According to DFT-r2SCAN, the Mössbauer signal from 193Ir nuclei in hexagonal LaIr₄Ga [P6/mmm, No. 191] has a site-averaged isomer shift δIS (rel. to Ir metal) of 0.58 mm/s.